ZrCuAg2 (I4/mmm) / HSE06 / average volume per atom 17.4 Å^3/atom
La2 Mg1 O6 Si1 (R3̄, no. 148) / SevenNet-l3i5 (machine-learned potential) / average volume per atom 11.4 Å^3/atom